With optB88-vdW, we obtain for Ba$_{2}$TeI$_{2}$ (R$\bar{3}$m, No. 166) a lowest optical phonon frequency at Γ (imaginary shown as negative) of 40.26 cm⁻¹.
Calculations on Cs$_{3}$Ag$_{2}$I (P4/mmm, No. 123) with LDA yield a calculated energy band gap of 0.3 eV.
Calculations on NbMoRuPt (Ama2, No. 40) with SG4 yield an atomic volume of 15 Å^3/atom.
Calculations on Nb2PtPd (P4/mmm) with r2SCAN (remark: doubtful) yield an average Fermi velocity of 5.231 10⁵ m/s.